DFT results

| Formula | Space group | Functional | Heat of formation [eV/atom] |
|---|---|---|---|
| Bi₄Ag₂PdLa₂ | P4/nmm | r2SCAN+rVV10 | -0.67 |
| Sn2NbSiS6 | P1 | r2SCAN+rVV10 | -0.75 |